Fm-3m CaF2(111) on I41/a CaZnF4(101), fit 2 by r²SCAN+rVV10 → ideal work of separation 0.808 J m-2, shortest distance across the interface 1.97 Å, interface dipole potential -0.358 eV
cubic Cu2 O1 Ti4 (Fd-3m) by r²SCAN → energy released on reaction with solid magnesium 0.00 eV per Mg atom, relative mass increase Δm/m_0 for the first Mg uptake step 0.0 %
TiSe2 (2L) by r²SCAN+rVV10 (remark: this method failed a lab check: work of separation) → W_sep 0.332 J m-2
cubic CaSe (100)/trigonal CaMg2As2 (10-11) heterojunction by r²SCAN+rVV10 with HSE06 band edges → barrier height for holes going from CaSe to CaMg2As2 -1.17 eV, barrier height for electrons going from CaMg2As2 to CaSe -0.162 eV